First-principles data

According to r²SCAN, a nickel-on-gallium substitution in zinc-blende GaP [F-43m] has a Ni–P nearest-neighbour bond length for charge 0 of 2.26 Å, a Δr(Ni) from the lattice site, q = 0 of 0.06 Å, a Ni–P nearest-neighbour bond length for charge -1 of 2.23 Å, a Δr(Ni) from the lattice site, q = -1 of 0.10 Å, a Ni–P nearest-neighbour bond length for charge -2 of 2.20 Å and a Δr(Ni) from the lattice site, q = -2 of 0.03 Å.